reaction Ru(chd)(CO)3* → Ru(chd)(CO)2* + CO* on Ru(0001) precovered with 3.8 CO per nm², 1.59 nm² cell, chd: 1,3-cyclohexadiene / rev-vdW-DF2 / Ru-C distance in the transition state (breaking bond): 2.57 Å / magnitude of the transition state's imaginary frequency (rigid slab): 102 cm-1 / net Bader charge on the adsorbate in the transition state: -1.07 e / zero-point correction to the forward barrier: -0.04 eV